Simulation summary

## amorphous Ga2O3, Ga atom (bonded to 5 O; 3.21 Å from the defect) at an O vacancy (charge +2; the missing O was bonded to 3 Ga; nearest metals Ga at 1.8 Å, Ga at 2.2 Å, Ga at 2.4 Å, Ga at 2.4 Å and Ga at 3.2 Å)
LAK on r2SCAN geometries results
remark: such values missed their lab check; a learned potential made the glass; includes a lasting rearrangement of the glass
nuclear quadrupole coupling constant C_Q of ⁷¹Ga: 17.2 MHz

## interstitial H at the interfaces of SiO2 with both polar surfaces of 4H-SiC, 0.6 Å into the amorphous SiO2 from interface 1, the Si face, (0001), of 4H-SiC against SiO2, bonded to 1 Si at charge +1, bonded to 1 Si at charge -1
HSE results
remark: one site in one model; this method missed its lab check
ε(0/-1) − E_VBM, a-SiO2: 4.46 eV
thermodynamic transition level (0/-1), energy below the conduction band minimum of amorphous SiO2: 3.02 eV

## atomic H adsorbed on Mo(110) precovered with 1.7 PhEt per nm², 1.75 nm² cell, PhEt: ethylbenzene
RPBE//rev-vdW-DF2 results
remark: the same calculation in rev-vdW-DF2 missed its lab check on clean surfaces; the search may have missed a lower arrangement of the layer; the clean surface's cell may differ in width
E_ads − E_ads(clean surface), positive if weaker: 0.03 eV

## amorphous SiO2 with 4.1 OH per nm², reaction O-H* + HfCl4 → O-HfCl3* + HCl at a full inhibitor layer of butylphosphonic acid (bound by BuPO3H2 + OH* → PC4H10O3* + H2O; 3.4 per nm²), less one molecule per cell,, 1.45 nm² cell, gas at 10 Pa
transition-state theory on optB88-vdW//r2SCAN+rVV10 results
remark: not checked against measurements; one patch of a glass that a learned potential made; the slab has a lower form; with estimated vibrations
log10 of the net rate per site in s⁻¹ at 150 °C, for this reaction in the absence of competing ones: -2.5
log10 of the net rate per site in s⁻¹ at 250 °C, for this reaction in the absence of competing ones: 0.5
log10 of the net rate per site in s⁻¹ at 350 °C, for this reaction in the absence of competing ones: 2.5

## sinoite (Si2N2O), O-site F, charge -1, atom: N with 3 Si at 1.70 to 1.94 Å, 2.6 Å from the defect
HSE06 ΔSCF on r2SCAN geometries results
remark: such values missed their lab check
N 1s core-level binding energy shift from the defect-free crystal: -1.39 eV

## Rh(CH2CHCH2)3(ads) → Rh(CH2CHCH2)2(ads) + CH2CHCH2(ads) on mixed-terminated (Al/Rh) RhAl(110)
r2SCAN+rVV10//rev-vdW-DF2 results
remark: the same calculation in rev-vdW-DF2 missed its lab check; only an estimate, as no saddle converged
activation energy (E_a) relative to the adsorbed reactant state: 0.84 eV
E_a,app (from the gas-phase reactant): -0.20 eV

## defective monoclinic HfO2 (P21/c) containing non-charge-compensated O vacancies, 3.12% of O sites, in-plane lattice fixed to that of the (001)-oriented polar phase under -2% biaxial strain, own lowest-energy orientation, Hf32O62 supercell
r²SCAN results
remark: not checked against measurements
ε_r^S (static, mean): 17.1
zero-frequency out-of-plane permittivity, strain-clamped, with the long axis along the film normal and an in-plane twofold axis: 14.7
tr(ε_∞)/3: 5.00
smallest principal static relative permittivity, strain-clamped: 14.3
intermediate principal value of the clamped static dielectric tensor: 18.1
largest principal static relative permittivity ε^S: 18.9

## hydroxylated (-111) face of monoclinic-phase HfO2 bearing 2.3 terminal and 2.3 bridging OH groups per square nanometer, C atom (in C9H21O3Ti; bonded to H, O and 2 C; one of 3 alike) of the adsorbed product of the step O-H* + Ti(OiPr)4 → O-Ti(OiPr)3* + iPrOH, adsorbate coverage of 0.76 per nm²
PBEsol ΔSCF on r2SCAN+rVV10 geometries results
remark: not checked against measurements; the product may have lower forms
core-level C 1s binding-energy shift (relative to C bonded to H, O and 2 C in gaseous Ti(OiPr)4): -0.47 eV

## zinc-blende GaAs, As-site Cl, charge +1, spin 1/2, about C3v symmetry, nucleus: Ga with 4 As at 2.45 Å, 4.0 Å from the atom with the most spin, mean of 3 alike
DD-PBE0 on HSE06 geometries results
remark: this charge is never the stable one; the isotropic part lacks core polarization
isotropic hyperfine parameter a(⁶⁹Ga): 164 MHz
dipolar hyperfine coupling T(⁶⁹Ga) (A∥ = A_iso + 2T): 4.85 MHz

## dissociative attachment (e + NBr → N + Br⁻, gas phase)
r2SCAN-D4//ωB97X-D3(BJ) results
remark: not checked against measurements
0 K thermochemical threshold energy: -0.91 eV

## short-circuited ZrN(111)/wz-GaN(0001)/ZrN(111) heterostructure with each electrode terminated by its Zr plane, monodomain ferroelectric 8 cation layers thick, rocksalt-structured ZrN strained to be commensurate with it, sharp interfaces
r2SCAN+rVV10 results
remark: not checked against measurements; carriers spilled into the film in r2SCAN+rVV10, so barriers and fields reflect a pinned band edge, not the interface
film-center-to-bulk ratio of out-of-plane polarization: 103 %

## Ca2TiO4 (Ruddlesden-Popper), (001) epitaxial film at a biaxial misfit strain of +2%, P42/ncm phase
r2SCAN+rVV10 results
remark: not checked against measurements
O contribution to the valence band maximum: 0.95
fraction of Ti character at the bottom of the conduction band: 0.94

## P42/nmc-phase ZrO2 whose cation sites are 6.25% Y and whose O sites are 1.56% vacant, the vacancies compensating the dopant, epitaxially strained to the (111) plane of the polar phase at 0% biaxial strain, in its own lowest-energy orientation, single Zr30Y2O63 SQS
r²SCAN results
remark: not checked against measurements
tr(ε_∞)/3: 5.00

## amorphous In-Ga-Zn-O (In:Ga:Zn = 1:1:2), Zn atom (neighbours O at 1.82, 1.89 and 1.95 Å; nearest metal Zn at 2.68 Å; 3.0 Å from the defect) at an O vacancy (charge +2; the missing O was bonded to 2 In and 2 Zn; nearest metals Zn at 2.0 Å, In at 2.4 Å, In at 2.4 Å, Zn at 3.0 Å and Ga at 3.4 Å)
r2SCAN ΔSCF results
remark: not checked against measurements; a learned potential made the glass; includes a lasting rearrangement of the glass; without the cell's charged background, about 0.2 eV higher per unit of positive charge
Zn 2p core-level binding energy shift relative to the Zn average in the defect-free film: 0.63 eV

## decomposition of adsorbed CCHCHCCHCHCHCO to adsorbed CHCHCHCCHCHC and adsorbed CO on the Rh(211) surface
RPBE//rev-vdW-DF2 results
activation energy (E_a) relative to the adsorbed reactant state: 0.25 eV

## theta-Al2O3 in C2/m, No. 12, vacant Al site, charge -2, spin 1/2, on the Al site with 4 O at a mean 1.77 Å, about Cs symmetry, nucleus: O with 2 Al at 1.89 to 1.90 Å, with the most spin
HSE results
l = 1 component of the spin population in the atom's PAW sphere: 0.712 electrons

## the reaction CH3C(CH)OH* → CH3C(CH)O* + H* on Si-terminated NiSi2(111)
rev-vdW-DF2 results
remark: this method missed its lab check
activation energy (E_a) relative to the adsorbed reactant state: 0.75 eV

## aqueous [Cu(H2PO2)(H2O)5]⁺, octahedral, doublet, ligand bound by 1 O; ligand, in any protonation state: hypophosphite
B3LYP-D4/C-PCM with 12 explicit outer waters results
average distance between Cu and the ligand's coordinating O: 1.988 angstrom
⟨r(Cu–OH2)⟩: 2.195 angstrom
hydrogen-bond number N_HB (donor: solute, acceptor: outer waters): 9
number of hydrogen bonds donated to the solute by outer-shell water molecules: 6

## dissociation of adsorbed PH into adsorbed H and P on Ru(0001)
harmonic transition-state theory on RPBE//rev-vdW-DF2 results
log10 k_f(200 °C) in s⁻¹: 12.3
log10 k_f(300 °C) in s⁻¹: 12.5
log10 k_f(400 °C) in s⁻¹: 12.7
log₁₀(k_−1/s⁻¹), reverse step, per site with θ = 1 for each reacting adsorbate, T = 300 °C: 7.9

## LuCoC2 in Amm2, No. 38, r²SCAN geometry, a < b < c setting
r²SCAN results
specific Sharvin conductance, (111) plane: 0.392 ×10¹⁵ S/m²

## alpha-GaN, interstitial N neighboring Ga-site B, charge +1, spin 1, about Cs symmetry, nucleus: Ga with 4 N at 1.90 to 1.96 Å, 2.74 Å from the atom with the most spin, mean of 2 alike
r2SCAN on HSE06 geometries results
remark: the isotropic part lacks core polarization; in a test radical the isotropic part was over 25% off the all-electron value
isotropic hyperfine parameter a(⁶⁹Ga): 66.6 MHz
dipolar hyperfine coupling T(⁶⁹Ga) (A∥ = A_iso + 2T): 10.8 MHz

## one Sn atom on unsupported monolayer hexagonal BN containing a Stone-Wales defect, at the saddle point for penetration through the sheet
r2SCAN+rVV10 results
remark: the atom heals the defect
energy required to deform the sheet: 6.20 eV

## ferroelectric orthorhombic ZrO2, Zr-site Pb
r²SCAN results
remark: this charge state isn't settled
Bader charge on Pb for defect charge state q = +2: 2.20 e

## gas-phase reaction GaH2(iBu) → GaH + isobutane
ωB97M(2)//PBE0-D3(BJ) results
remark: not checked against measurements
Δ‡H at 298 K (one step): 270.7 kJ/mol